First-principles data

Crystal	Symmetry	System	experimental value	Theory	Remark	Result
ilmenite-type ZnTiO3	R-3	Sb substituting for Ti, 1 in 8	undoped ZnTiO3 (R-3): band gap = 3.1 eV	PBE0+D3(BJ)	-	computed widest gap near the Fermi level 4.229 eV; computed gap between filled and empty levels 0.948 eV; net spin moment of the cell 1 μB; largest spin moment on one atom 0.172 μB
CsRbFCl	P4mm	-	-	PBE0	-	computed widest gap near the Fermi level 6.991 eV; computed gap between filled and empty levels 6.991 eV
WMo3Se4Te4	P3m1	-	-	HSE06@PBE	-	computed widest gap near the Fermi level 0.888 eV; computed gap between filled and empty levels 0.888 eV
CaF2	I4/mmm	under -2% of biaxial strain in the (001) plane	unstrained CaF2 (Fm-3m): band gap = 12.0 eV (approximate value)	DFT-HSE06	-	computed widest gap near the Fermi level 9.570 eV; computed gap between filled and empty levels 9.570 eV
InGaAlN3	P3m1	-	-	HSEsol	-	computed widest gap near the Fermi level 1.950 eV; computed gap between filled and empty levels 1.950 eV
β-silicon nitride	-	nitrogen-site sulfur (site 1 of 2), site fraction 1/16	undoped Si3N4 (amorphous): band gap = 5.0 eV (approximate value)	revTPSS	-	computed widest gap near the Fermi level 3.230 eV; computed gap between filled and empty levels 0.000 eV
Ge3Si3N8	P-6	-	-	RPBE	-	computed widest gap near the Fermi level 3.060 eV; computed gap between filled and empty levels 3.060 eV
Pb2ZrTiO6	P4mm	V substituting for Ti, 1 in 4	-	DFT (LDA)	-	computed widest gap near the Fermi level 1.094 eV; computed gap between filled and empty levels 0.155 eV
ordered In0.25Ga0.75S	P3m1	neutral oxygen at an interstitial site, supercell of 32 atoms	-	HSE06@PBE	-	computed widest gap near the Fermi level 2.148 eV; computed gap between filled and empty levels 2.148 eV
thallium indium disulfide-II	R-3m	neutral indium-site vacancy, supercell of 28 atoms	undoped TlInS2 (C2/c): band gap = 2.2 eV (indirect)	optB86b-vdW	-	computed widest gap near the Fermi level 0.716 eV; computed gap between filled and empty levels 0.000 eV
ordered Ge0.75Si0.25	R3m	neutral silicon-site vacancy, supercell of 28 atoms	-	GFN1-xTB (tight binding)	-	computed widest gap near the Fermi level 0.231 eV; computed gap between filled and empty levels 0.000 eV
ordered WS1.5Se0.5	Pmn21	selenium-site bismuth, site fraction 1/4	-	PBE+D3(BJ)	doubtful: the moment doesn't fit the electron count, so bands are partly filled on this k-mesh	computed widest gap near the Fermi level 0.422 eV; computed gap between filled and empty levels 0.000 eV
PbCdBr4	P2/m	neutral cadmium antisite on the lead site, supercell of 24 atoms	-	HSE06@PBE	-	computed widest gap near the Fermi level 3.465 eV; computed gap between filled and empty levels 3.465 eV
ordered CdS0.625Se0.375	P3m1	cadmium-site aluminum (site 7 of 8), 4.17% Al-doped	-	DFT-r2SCAN	-	computed widest gap near the Fermi level 0.904 eV; computed gap between filled and empty levels 0.000 eV
Na4SeSO8	F222	oxygen-site nitrogen (4-fold site), site fraction 1/16	-	DFT (LDA)	-	computed widest gap near the Fermi level 2.750 eV; computed gap between filled and empty levels 0.384 eV
low quartz (silicon dioxide)	-	-	band gap = 9.0 eV (quartz, approximate)	HSE06@PBE	-	computed widest gap near the Fermi level 7.878 eV; computed gap between filled and empty levels 7.878 eV